According to DFT-PBEsol, Sc4Cr2MnReC2Si4 [P1] has a mean distance from Re to its nearest neighbour of 1.942 Å.